MACE-MPA-0 (machine-learned potential) gives MgCd3S2Se2 in R3m, #160 a heat of formation of -0.80 eV per atom. r2SCAN meta-GGA gives Tl2Cu2HfSe4 in C2/m, #12 a heat of formation of -0.77 eV per atom. r2SCAN+SOC predicts that Nb3W2Mo3 in P-1, #2 (remark: doubtful: it includes the strain energy of another functional's geometry) has a heat of formation of -0.11 eV per atom. DFT (PBEsol) predicts that Ga2Al2N3P in R3m, #160 has a heat of formation of -0.70 eV per atom. r2SCAN meta-GGA gives TiRuP in P-62m, #189 a heat of formation of -1.11 eV per atom. r2SCAN meta-GGA predicts that Ga5N3S3 in Pmm2, #25 has a heat of formation of -0.61 eV per atom. DFT-LDA predicts that MgZn2Se2Te in Imm2, #44 (remark: doubtful: it includes the strain energy of another functional's geometry) has a heat of formation of -0.64 eV per atom. vdW-DF-C09 predicts that V6Cr5Al in Immm, #71 (remark: doubtful: it includes the strain energy of another functional's geometry) has a heat of formation of -0.09 eV per atom. DFT (PBEsol) gives ZrTiMo2C4 in C2/m, #12 a heat of formation of -0.50 eV per atom. PET-MAD-S 1.6+D3(BJ) (machine-learned potential) gives ThIrBi in F-43m, #216 a heat of formation of -0.82 eV per atom. PET-OMAD-S (machine-learned potential) gives Cd2ZnTe3 in Cc, #9 a heat of formation of -0.38 eV per atom. r2SCAN+rVV10 predicts that V2TaNb2C5 in C2/m, #12 has a heat of formation of -0.64 eV per atom. HSE06 hybrid DFT gives Nb4Au in C2/m, #12 (remark: doubtful: it includes the strain energy of another functional's geometry) a heat of formation of -0.04 eV per atom. DFT-LDA predicts that SnGe2Te3 in P21/m, #11 (remark: doubtful: it includes the strain energy of another functional's geometry) has a heat of formation of -0.08 eV per atom. r2SCAN meta-GGA predicts that Ru3Ni in P-6m2 has a heat of formation of 0.09 eV per atom. HSE06 hybrid DFT predicts that Sr7Ca3 in P-1 (remark: doubtful: it includes the strain energy of another functional's geometry) has a heat of formation of 0.01 eV per atom.